Simulation summary

r2SCAN+D3(BJ) run on hexagonal Ti₄Cd₃ in P6/mmm (remark: doubtful) finished: D(E) averaged from about 0.2 eV below to about 0.2 eV above E_F = 0.822 states/eV per atom, spin polarisation in the vicinity of the Fermi level = -0.57 %, largest single-site spin moment (m_max) = 0.849 μB